r2SCAN meta-GGA predicts that orthorhombic CaPtH4 (Immm) has an average electron effective mass of 0.27 m_0. DFT-LDA gives orthorhombic In2SnTeO8 (Cmmm) an average electron effective mass of 0.19 m_0. EV93 predicts that trigonal Al4PAsSb2 (P3m1) has an average electron effective mass of 0.25 m_0. DFT (PBEsol) predicts that monoclinic Sc6InGaN8 (C2) has an average electron effective mass of 0.43 m_0. TASK predicts that tetragonal Ta2Ir2AlSb (I-42d) (remark: doubtful) has an average electron effective mass of 0.30 m_0. r2SCAN+D3(BJ) gives a 2D sheet of orthorhombic SnTeS4 (Pmn21) (2 ML) (remark: doubtful) an average electron effective mass of 0.44 m_0. r2SCAN+D3(BJ)-ATM gives tetragonal Cs2TeI4 (I4/mmm) an average electron effective mass of 0.55 m_0. DFT-LDA gives GeBi2S4 (R-3m) an average electron effective mass of 0.21 m_0. DFT-LDA predicts that triclinic As2OS2 (P1) has an average electron effective mass of 0.36 m_0. TM gives a 2D sheet of orthorhombic ScInS3 (Cmc21) (2 ML) (remark: doubtful) an average electron effective mass of 0.82 m_0. SCAN predicts that monoclinic Al5PSb2As2 (Cm) has an average electron effective mass of 0.34 m_0. HSE12 predicts that Li4Sr4Bi3Sb (I4mm) has an average electron effective mass of 0.22 m_0.